Calculated properties

Ga dangling bond (back-bonds to two As and one O) near Al2O3 on In0.5Ga0.5As(001) with a cation-terminated surface, 0.5 Å into the In0.5Ga0.5As from interface 2, the lower cation-terminated (001) face of In0.5Ga0.5As against Al2O3, total charge +1, reaction: Ga-H → bare Ga + H in a nearby bond by DFT-r2SCAN (remark: one path at one site in one model; the bonds that change differ from those named; not checked against measurements) => energy of the transition state relative to the neutral passivated site alone and a hole at the valence edge of In0.5Ga0.5As 1.26 eV